Simulation summary

bcc-Mo Σ11[1-10](332) STGB with N impurities, interstitial, 4.3 solute atoms per nm² | PBEsol + Landauer transport (remark: the same calculation in r2SCAN missed its lab check on pure metals' clean boundaries; may not be converged) | impurity-induced excess boundary resistance (resistance × area): 0.114 fΩ m² | ASR (area-specific resistance): 1.00 fΩ m² | 1 − T̄ (T̄ = mean electron transmission probability): 55.5 % | Landauer conductance per unit cross-sectional area: 0.5548 ×10¹⁵ S/m²